Simulation summary

GeSSe in #164, neutral point defect S_{Ge} (next to 6 Se), 54-atom supercell, referenced to the pure elements by r²SCAN+D3(BJ) -> E_form 1.32 eV
CsIO₃ in #160, neutral point defect Oᵢ, 35-atom supercell, referenced to the pure elements by DFT (PBE) (remark: doubtful: it includes the strain energy of another functional's geometry) -> E_form 1.19 eV